Computed values

| formula | case | functional | remark | Bader charge on Ne [e] | Δr_max of the host atoms [Å] | strain energy stored in the glass [eV] |
|---|---|---|---|---|---|---|
| glassy MgAl2O4 | one Ne atom, at rest in the deepest energy well of a single cell, centered 2.65 Å from the closest atom of the undisturbed matrix, with a closest contact of 2.70 Å between Ne and O | r2SCAN+rVV10 | a learned potential made the glass | -0.04 | 0.05 | 0.01 |